Computed values

Q: What does DFT (r2SCAN) give for Zr10CrW (space group #2) (+1.6% (001) biaxial strain, out-of-plane dimension fixed)?
A: The theoretical VBM–CBM gap is 0.00 eV.

Q: What does r2SCAN+SOC give for Zr4Ti4ZnAg3 (space group I4mm)?
A: The formation energy from the elements is -0.07 eV atom⁻¹.

Q: What does DFT (LDA) give for Ti5W4Al (space group #123)?
A: The theoretical VBM–CBM gap is 0.00 eV.

Task: estimate the DFT (LDA) result for Cd3HgSe4 (space group #6) (biaxially strained by -2.4% in the (100) plane).
Answer: cell volume per atom 27.0 Å³ per atom

Q: What does HISS+SOC give for Xe (space group P63/mmc)?
A: The theoretical VBM–CBM gap is 7.39 eV.
Measurements on Xe (solid) find a band gap of 9.28 eV (ionization to conduction band bottom).

Task: estimate the DFT (LDA) result for MoOBr2 (molybdenum(IV) oxybromide) (space group #12).
Answer: theoretical VBM–CBM gap 0.00 eV

Q: What does DFT (PBEsol) give for VPdSi (space group #62)?
A: The ρ is 7.539 g/cc, the average nearest-neighbor distance is 2.405 Å, the lattice parameter along the a axis is 6.056 Å, the unit-cell parameter b is 3.728 Å, the c-axis length is 7.237 Å and the ⟨dNN⟩ (V site, 15-fold coordination) is 2.864 Å.

Task: estimate the DFT (r2SCAN) result for Pd7Pb (space group #225) (under 8 GPa).
Answer: lattice parameter along the a axis 7.861 Å, ρ 13.02 g/cc, average nearest-neighbor distance 2.779 Å, smallest first-neighbour distance of lead 2.779 Å, longest Pb bond length in the first coordination shell 2.779 Å and volume change -4.232 %